Within HSE06+D3(BJ), V_O near the a-HfO₂/1L-WSe₂ interface (4.2 Å from interface 2 in a-HfO₂, coordinated by 3 Hf) (remark: one site in one model; this method missed its lab check) is found to have an A_iso(177Hf) of the atom with the highest spin population, q = +1 of 204.5 MHz.
H interstitial (H_i) near the interface, m-HfO₂(001) on a-SiO₂ (within amorphous SiO₂, 1.5 Å off interface 1, attached to 1 O in charge state q = +1, to 1 Si in charge state q = -1) was studied in HSE06 (remark: one site in one model; the H stays a proton, with its electrons on the stack's own atoms; this method missed its lab check), where its A_iso(177Hf) of the atom with the highest spin population, q = 0 equals -33.6 MHz.